First-principles data

Formula	Symmetry	System	Theory	Electron affinity [eV]
wurtzite SnC (11$\bar{2}$0) surface	-	5.3 Å film, hydrogen-capped	PBEsol	2.07
TiGeO$_4$ (010) surface	Cmmm, #65	13.0 Å film	PBE	6.34
InAlO$_3$ (indium aluminum oxide)	R3c, #161	(11$\bar{2}$0) surface plane, 5.2 Å film	HSE06@PBE	4.52
TiO$_2$ (titanium oxide)	-	(001)-oriented slab, about 9 Å thick, with S for the outermost O	TPSS	5.17
CsCl (cesium chloride)	Pm$\bar{3}$m, #221	(110) surface plane, 8.4 Å film	r2SCAN	0.45
GaTeCl	-	Sn substituting for Ga in a sheet, 1 in 12	r2SCAN	5.11
LuSc$_2$N$_3$ (lutetium scandium nitride)	Immm, #71	(010) surface plane, 4.6 Å film	PBE	2.67
Ca$_2$PbO$_4$ (calcium lead oxide)	Pbam, #55	(010) surface plane, 14.9 Å film	HSE06@PBE	3.49